DFT results

When PdPtAg2O4 (P2/m) is calculated with TPSS (remark: doubtful: it includes the strain energy of another functional's geometry), the energy of mixing from PdAgO2 and PtAgO2 in the P2/m structure is 14.19 meV/atom. When H(i)⁰ in CuFe2S3 (Pnma, No. 62) (24 atoms per supercell, pure elements as reference) is calculated with PBEsol (remark: doubtful), the defect formation energy is 0.1 eV. When GaAlP2 (11-20) (R-3m, No. 166) (film thickness 5.8 Å) is calculated with r²SCAN+rVV10, the ionization energy is 5.2 eV. When the (001) surface of Ti2GeO6 (P42/mnm) (8.8 Å film) is calculated with r²SCAN, the electron affinity is 4.7 eV. We ran rev-vdW-DF2 on La2Rh2Pd (100) (P4/mbm, No. 127) (film thickness 11.0 Å) and found that its work function is 3.4 eV. We ran DD-RSH-CAM on S substituting for Se in Mg3HgSe4 (P-43m) (1 in 16) and found that its theoretical widest gap near the Fermi level is 2.874 eV and its theoretical gap between filled and empty levels is 2.874 eV. When Se(Te)⁰ (site 3 of 5) in CdZn5SeTe5 (P3m1, No. 156) (cell size N_atoms = 36) is calculated with HSE06, the theoretical widest gap near the Fermi level is 1.835 eV and the theoretical gap between filled and empty levels is 1.835 eV. We ran MVS on FePtMn2Ni4 (Amm2, No. 38) and found that its density of states within about 0.4 eV of the Fermi level is 0.645 states/eV per atom, its spin polarisation near the Fermi level is -54.08 % and its largest spin moment on one atom is 3.627 μB.